First-principles data

| crystal | space group | case | theory | result |
|---|---|---|---|---|
| Al4P2AsSb | R3m | +3% (0001) biaxial strain | GGA-PBEsol | min. optical phonon freq. at Γ (imag. as negative) 50.79 cm^-1; average κL at room temperature 21.84 W/m-K; κL (⊥ c, 300 K) 27.64 W/m-K; orientation-averaged phonon thermal conductivity at room temperature for isotopically pure material 21.98 W/m-K |
| KPbIrH6 | F-43m | - | DFT-LDA | min. optical phonon freq. at Γ (imag. as negative) 59.35 cm^-1 |
| PdIn2 | Fm-3m | - | GGA-PBEsol | min. optical phonon freq. at Γ (imag. as negative) 130.9 cm^-1 |
| HfTiMoNi | P4mm | - | GGA-PBEsol | min. optical phonon freq. at Γ (imag. as negative) 95.62 cm^-1 |